First-principles data

RPBE gives the (001) surface of Zr4CoCu3 (Pmm2) a H adsorption energy (RPBE) of -0.61 eV, a Cl adsorption energy (RPBE) of -2.23 eV and a ΔE_H* − ΔE_Cl* (RPBE) of 1.62 eV.